First-principles data

Ge1 Nb2 O6 [Cc] was studied in r2SCAN, where its magnetic moment per atom equals 0.00 μB per atom.

Within GW (G0W0@r2SCAN), Ag2 Ge1 Mg1 S4 [I4̄] is found to have a computed electronic band gap of 2.60 eV.

Ca3MgPd2Cd4 [P4/mbm] was studied in PBEsol, where its density ρ equals 6.00 g/cm³ and its DOS(E_F) equals 0.53 per eV per atom.

In1 S1 [C2/m] was studied in r2SCAN, where its maximum eigenvalue of the hole effective-mass tensor equals 0.82 m_e, its separation ΔE between the top valence band and the next lower band at the hole band edge equals 1.39 eV, its minimum energy separation to the next conduction band for states near the CBM equals 2.06 eV, its minimum energy spacing between the highest and second-highest valence bands near the band edge equals 1.12 eV and its average in-plane hole effective mass (r2SCAN) equals 0.40 m_e.

Hg1 Rh1 Sr2 [Fm3̄m] was studied in PBEsol, where its density ρ equals 7.71 g/cm³ and its DOS(E_F) equals 0.57 per eV per atom.

Within r2SCAN+rVV10, P2 Se6 Zn2 [C2/m] is found to have a mean in-plane effective mass of holes m_h* of 0.43 m_e.

Within HSE06, I1 Lu1 S1 [Pmmn] is found to have a computed electronic band gap of 3.33 eV.

RbPb(CO3)Cl [P-6m2] was studied in r2SCAN, where its enthalpy of formation equals -1.67 eV atom⁻¹.